According to GFN1-xTB (tight binding), LiAg7 in Fm-3m (+0.8% uniaxial strain along [110]) has a V/N of 18.4 Å³/atom.